First-principles data

rhombohedral indium gallium zinc oxide (ZnInGaO<sub>4</sub>) (space group #160), Na<sub>In</sub> center, ordered host, defect charge -2, defect density 1E20/cm³, carrier scattering of phonons omitted, direction-averaged by PBEsol (partly with r²SCAN force constants) + T-matrix and Boltzmann transport (remark: the same calculation in r2SCAN missed its lab check on dopants that give free carriers; the defect's scattering is probably a little low; the change in the bonds probably reaches beyond the atoms calculated; the real, disordered material conducts heat much less well) => LTC at room temperature with a 20 nm boundary MFP 4.88 W/mK, LTC at room temperature with a 100 nm boundary MFP 8.35 W/mK, LTC at room temperature with a 1000 nm boundary MFP 13.9 W/mK
cubic boron arsenide (space group #216), F<sub>As</sub> center, net charge -1 e, 1 unpaired e⁻, F relaxed away from the ideal site, free-carrier scattering not included by HSE06 (partly with r²SCAN force constants) + T-matrix and Boltzmann transport (remark: the same calculation in r2SCAN missed its lab check on dopants that give free carriers; leaves out scattering by the defect's spin or reorientation) => lattice thermal conductivity at room temperature for a defect concentration of 1 × 10¹⁷ cm⁻³ 1560 W/mK, lattice thermal conductivity (LTC) with 1 × 10^18 defects/cm^3 at room temperature 1180 W/mK, κ<sub>ph</sub> (T = 300 K, n<sub>def</sub> = 1 × 10¹⁹ cm⁻³) 416 W/mK, 300 K lattice thermal conductivity at a defect density of 1E20 cm-3 110 W/mK
4H-silicon carbide (space group #186), W<sub>C</sub> center, 4H polytype, C(h) site, neutral, W relaxed off-site into an interstitial-vacancy-like configuration, defect concentration 1×10²⁰ cm⁻³, directionally averaged by PBEsol (partly with r²SCAN force constants) + T-matrix and Boltzmann transport (remark: the same calculation in r2SCAN missed its lab check; from a small supercell, whose images affect the defect strongly) => lattice thermal conductivity κ<sub>L</sub> at room temperature in the mass-only approximation for defect scattering 127 W/mK, lattice thermal conductivity at room temperature with defect scattering from force-constant changes only 199 W/mK
cubic diamond (carbon), In<sub>C</sub> center, q = +1, 2 unpaired spins, without phonon-carrier scattering by r²SCAN + T-matrix and Boltzmann transport (remark: this method missed its lab check on dopants that give free carriers; leaves out scattering by the defect's spin or reorientation; rough, as its spin state depends on the k-points) => lattice thermal conductivity at room temperature for a defect concentration of 1 × 10¹⁷ cm⁻³ 2300 W/mK, lattice thermal conductivity (LTC) with 1 × 10^18 defects/cm^3 at room temperature 2050 W/mK, κ<sub>ph</sub> (T = 300 K, n<sub>def</sub> = 1 × 10¹⁹ cm⁻³) 1210 W/mK, 300 K lattice thermal conductivity at a defect density of 1E20 cm-3 355 W/mK